DFT results

Compound	Symmetry	Case	Method	Cell volume per atom [Å³ per atom]
Ag4Au5Cu	P2/m	-	PET-OMat-S (machine-learned potential)	17.3
WCl$_{3}$Br	C2/m, no. 12	P = 1 GPa	MACE-MPA-0+D3(BJ) (machine-learned potential)	22.8